Calculated properties

At the PET-OMat-S (machine-learned potential) level, Sr2CuO2Cl2 (space group I4/mmm, No. 139) (under uniaxial strain of +1% in the [110] direction) shows an energy relative to the unstrained structure of 0.741 meV per atom and a uniaxial tensile stress (negative in compression) of 1.287 GPa.

At the PET-OMat-S (machine-learned potential) level, Sc2FeVO6 (space group R3, No. 146) (-2.4% isotropic strain within the (0001) plane) shows an energy relative to the unstrained structure of 14.23 meV per atom and a ⟨σ∥⟩ (tension positive) of -8.474 GPa.

At the SCAN+rVV10 level, Mg4IrPtAl2 (space group P-6m2, No. 187) (+2% isotropic strain within the (0001) plane) (remark: doubtful) shows an energy relative to the unstrained structure of 9.690 meV per atom.

At the r²SCAN+D3(BJ) level, gray As (+2.4% equibiaxial strain in (0001), other strain components zero) shows an energy relative to the unstrained structure of 13.92 meV per atom and a ⟨σ∥⟩ (tension positive) of 4.149 GPa.

According to SCAN+rVV10, wurtzite InAs (+0.8% isotropic strain within the (10-10) plane) has an energy relative to the unstrained structure of 0.716 meV per atom and a ⟨σ∥⟩ (tension positive) of 0.794 GPa.

According to SevenNet-l3i5+D3(BJ) (machine-learned potential), InGaS3 (space group Cmc2_1, No. 36) (-1.2% isotropic strain within the (010) plane) has an energy relative to the unstrained structure of 2.398 meV per atom and a ⟨σ∥⟩ (tension positive) of -1.460 GPa.

At the PET-OMAD-S (machine-learned potential) level, Pb2CSn (space group Ama2, No. 40) (+1.5% isotropic strain within the (001) plane) shows an energy relative to the unstrained structure of 3.118 meV per atom and a ⟨σ∥⟩ (tension positive) of 1.215 GPa.

According to SevenNet-0 (machine-learned potential), Co6Fe3Al2In (space group Immm) (-0.75% uniaxial strain along [100]) has an energy relative to the unstrained structure of 0.322 meV per atom and a uniaxial tensile stress (negative in compression) of -1.151 GPa.

According to r²SCAN, LaY2O4 (space group Cmcm, No. 63) (-1.5% isotropic strain within the (001) plane) has an energy relative to the unstrained structure of 5.836 meV per atom and a ⟨σ∥⟩ (tension positive) of -4.204 GPa.

At the SevenNet-0 (machine-learned potential) level, Pt3In (space group I4/mmm, No. 139) (under uniaxial strain of +0.8% in the [110] direction) (remark: doubtful: it relaxed to a cell whose proportions differ from the given one's by over 8%) shows an energy relative to the unstrained structure of 0.473 meV per atom and a uniaxial tensile stress (negative in compression) of 1.100 GPa.

At the PET-MAD-S 1.6 (machine-learned potential) level, Ti3TaC3 (space group Cmcm) (+1.6% biaxial strain in the (010) plane) shows an energy relative to the unstrained structure of 7.241 meV per atom and a ⟨σ∥⟩ (tension positive) of 6.140 GPa.

According to PET-MAD-S 1.6 (machine-learned potential), AuAgCl6 (space group P312) (+0.75% biaxial strain in the (0001) plane) has an energy relative to the unstrained structure of 0.409 meV per atom and a ⟨σ∥⟩ (tension positive) of 0.366 GPa.

According to MACE-MPA-0+D3(BJ) (machine-learned potential), ZnSc4As4S (space group R3m, No. 160) (uniaxial strain ∥ [11-20]: -1.5%, transverse dimensions constant) has an energy relative to the unstrained structure of 1.032 meV per atom and a uniaxial tensile stress (negative in compression) of -0.899 GPa.

According to PBEsol, LaCoGe (space group P4/nmm) (-0.75% biaxial strain in the (001) plane) (remark: doubtful) has an energy relative to the unstrained structure of 1.204 meV per atom.

At the PET-OMAD-S (machine-learned potential) level, BiTeS (space group C2/m, No. 12) (+1% isotropic strain within the (001) plane) shows an energy relative to the unstrained structure of 0.336 meV per atom and a ⟨σ∥⟩ (tension positive) of 0.313 GPa.

According to rev-vdW-DF2, HfTiS3Se (space group Cm, No. 8) (sheared by +3.6% between the [001] and [010] axes) has an energy relative to the unstrained structure of 3.881 meV per atom and a shear stress component of 1.842 GPa.

According to r²SCAN, YScN2 (space group C2/m, No. 12) (uniaxial strain ∥ [010]: -4.5%, transverse dimensions constant) has an energy relative to the unstrained structure of 33.94 meV per atom and a uniaxial tensile stress (negative in compression) of -18.88 GPa.

According to CHGNet 0.3.0 (machine-learned potential), Sc2HfTiRu2Co2 (space group P4mm, No. 99) (sheared by +2.25% between the [001] and [110] axes) has an energy relative to the unstrained structure of 0.377 meV per atom and a shear stress component of 0.343 GPa.

At the PET-OMAD-S (machine-learned potential) level, C14 YOs2 (+2.4% isotropic strain within the (0001) plane) shows an energy relative to the unstrained structure of 14.52 meV per atom and a ⟨σ∥⟩ (tension positive) of 5.430 GPa.

At the r²SCAN level, Al8N4AsP3 (space group Cm, No. 8) (under uniaxial strain of +2.25% in the [010] direction) shows an energy relative to the unstrained structure of 4.618 meV per atom and a uniaxial tensile stress (negative in compression) of 4.395 GPa.

According to PET-OMAD-S (machine-learned potential), Sc4SbTe4 (space group C2/m, No. 12) (under uniaxial strain of +2% in the [001] direction) has an energy relative to the unstrained structure of 1.645 meV per atom and a uniaxial tensile stress (negative in compression) of 1.045 GPa.

At the MACE-MPA-0 (machine-learned potential) level, Ca2RuCoSn4 (space group Amm2, No. 38) (+1.5% isotropic strain within the (001) plane) shows an energy relative to the unstrained structure of 4.412 meV per atom and a ⟨σ∥⟩ (tension positive) of 2.102 GPa.

According to CHGNet 0.3.0 (machine-learned potential), scheelite-type SrZnF4 (+0.5% isotropic strain within the (100) plane) has an energy relative to the unstrained structure of 0.089 meV per atom and a ⟨σ∥⟩ (tension positive) of 0.273 GPa.

According to MACE-MPA-0 (machine-learned potential), Mn3AuN (space group P-4m2, No. 115) (-3% isotropic strain within the (110) plane) (remark: doubtful) has an energy relative to the unstrained structure of 18.89 meV per atom and a ⟨σ∥⟩ (tension positive) of -8.284 GPa.

At the vdW-DF-cx level, tetradymite-type Sb2SeTe2 (-1% isotropic strain within the (11-20) plane) shows an energy relative to the unstrained structure of 1.466 meV per atom and a ⟨σ∥⟩ (tension positive) of -0.780 GPa.

According to PET-OMAD-S+D3(BJ) (machine-learned potential), Sr2CaBr6 (space group C2/m, No. 12) (under uniaxial strain of -1.5% in the [001] direction) has an energy relative to the unstrained structure of 0.825 meV per atom and a uniaxial tensile stress (negative in compression) of -0.559 GPa.

According to r²SCAN, TaNbN (space group Cm, No. 8) (-0.75% isotropic strain within the (001) plane) (remark: doubtful) has an energy relative to the unstrained structure of 2.250 meV per atom.

According to MACE-MPA-0 (machine-learned potential), MnCu2Zn (space group P4/mmm, No. 123) (-1.5% isotropic strain within the (001) plane) (remark: doubtful: it relaxed to a cell whose proportions differ from the given one's by over 8%) has an energy relative to the unstrained structure of 0.443 meV per atom and a ⟨σ∥⟩ (tension positive) of -0.377 GPa.

At the EAM (force field) level, Ta2W5 (space group C2/m, No. 12) (+1% isotropic strain within the (001) plane) shows an energy relative to the unstrained structure of 4.589 meV per atom and a ⟨σ∥⟩ (tension positive) of 4.431 GPa.

According to Stillinger-Weber (force field), Cd2Hg4S3Se3 (space group P3m1) (+3.6% biaxial strain in the (0001) plane) has an energy relative to the unstrained structure of 22.28 meV per atom and a ⟨σ∥⟩ (tension positive) of 3.630 GPa.

At the MACE-MPA-0 (machine-learned potential) level, Ni2SiO4 (space group Fd-3m) (+3% biaxial strain in the (001) plane, other dimensions held) shows an energy relative to the unstrained structure of 26.53 meV per atom and a ⟨σ∥⟩ (tension positive) of 13.30 GPa.

According to GFN1-xTB (tight binding), NbW8 (space group I4/mmm, No. 139) (+3% equibiaxial strain in (001), other strain components zero) has an energy relative to the unstrained structure of 55.93 meV per atom and a ⟨σ∥⟩ (tension positive) of 16.08 GPa.